Crystal  Symmetry  Functional  Energy of formation [eV/atom]  experimental value
W3Mo  P4/mmm, No. 123  r2SCAN  0.00  -
SrBiIn2O6  R3, No. 146  r2SCAN  -1.86  -
CoNi14Zn  Amm2, No. 38  r2SCAN  0.00  -
PdCu5Au2  I4/mmm, No. 139  r2SCAN  -0.08  -
Ca10Sb4O3  I4/mmm, No. 139  r2SCAN  -1.83  -
Pb3Te2Cl2  C2/m, No. 12  r²SCAN+rVV10  -0.83  -
Ni2Zn2Al  Imma, No. 74  r2SCAN  -0.34  -
ZrMnAu6  C2/m, No. 12  r2SCAN  -0.36  -
BaNiNpSe3  Cmcm  r²SCAN+rVV10  -1.63  -
Ba4BiI3  P2/c, No. 13  r²SCAN+rVV10  -1.59  -
Sc4HfP5  Immm, No. 71  r2SCAN  -1.66  -
Zr4Ti2Zn3C3  C2/c, No. 15  r2SCAN  -0.63  -
Ba2Sn(OH)8  P21/c  r2SCAN  -1.69  -
Cs2Li2TiTe4  C222  r²SCAN+rVV10  -1.19  -
Ag4SeF3  I4/mmm, No. 139  r2SCAN  -0.90  -
Fe4Ni  I4/m, No. 87  r2SCAN  -0.05  -
chromium tetrafluoride (CrF4)  P21/c, No. 14  r²SCAN+U+rVV10  -2.56  CrF4 (phase not stated): formation enthalpy -1247 kJ/mol (298 K)
Mg2Ag4Au3  C2/m, No. 12  r2SCAN  -0.27  -
SrPdCuGa2  P4/nmm, No. 129  r2SCAN  -0.53  -
Zr2CoAg  P4/mmm  r2SCAN  -0.14  -
cesium pentafluoroaluminate (Cs2AlF5)  Pmn21, No. 31  r2SCAN  -3.51  -
Ca2Pd2Zn3  C2/m, No. 12  r2SCAN  -0.57  -
Bi2MnF8  C2/m  r²SCAN+U  -2.67  -
Mg2Pt6B  P4/mmm, No. 123  r2SCAN  -0.61  -
Eu2FeVO6  P21/c, No. 14  r²SCAN+U  -2.80  -
V4Cr2Al3C3  C2/c, No. 15  r2SCAN  -0.43  -
(NH4)2Mn3(P2O7)2·2H2O  P21/c, No. 14  r²SCAN+U+rVV10  -1.71  -
Nb2WMo6  C2/m  r2SCAN  -0.07  -
Ta5Nb4W  P4/mmm, No. 123  r2SCAN  -0.01  -
La3Cu2CoO9  P-3m1, No. 164  r²SCAN+U  -2.38  -
KFeGaF6  C2/c, No. 15  r²SCAN+U  -2.86  -
CaMnOsP2  I-4m2, No. 119  r2SCAN  -0.78  -